formula, case, theory, remark, result
a-TiO2 (4.1 OH/nm²), "reaction O-H* + HfCl4 → O-HfCl3* + HCl at a full inhibitor layer of 3-hexyne (bound by hexyne + H* → C6H11*; 2.7 per nm²), 1.46 nm² cell", r2SCAN+rVV10, an unconfirmed saddle; one patch of a glass that a learned potential made, TS bond length of the reacting H–Cl pair 1.32 Å; TS bond length of the reacting Hf–O pair 2.08 Å; TS bond length of the reacting O–H pair 1.81 Å; TS bond length of the reacting Hf–Cl pair 3.10 Å
a-SiO2 (4.1 OH/nm²), "reaction O-H* + HfCl4 → O-HfCl3* + HCl at a full inhibitor layer of acetic acid (bound by AcOH + OH* → C2H3O2* + H2O; 3.4 per nm²), less one molecule per cell,, 1.45 nm² cell", r2SCAN+rVV10, one patch of a glass that a learned potential made; the slab has a lower form, TS bond length of the reacting H–Cl pair 1.36 Å; TS bond length of the reacting Hf–O pair 2.08 Å; TS bond length of the reacting O–H pair 1.53 Å; TS bond length of the reacting Hf–Cl pair 2.90 Å
a-Al2O3 (7.2 OH/nm²), "reaction O-H* + MoCl5 → O-MoCl4* + HCl at a full inhibitor layer of bis(dimethylamino)dimethylsilane (bound by SiMe2(NMe2)2 + H* → SiC4H12N* + C2H7N; 1.8 per nm²), 1.11 nm² cell", r2SCAN+rVV10, one patch of a glass that a learned potential made; the slab has a lower form, TS bond length of the reacting H–Cl pair 1.46 Å; TS bond length of the reacting Mo–O pair 1.86 Å; TS bond length of the reacting O–H pair 1.34 Å; TS bond length of the reacting Mo–Cl pair 2.76 Å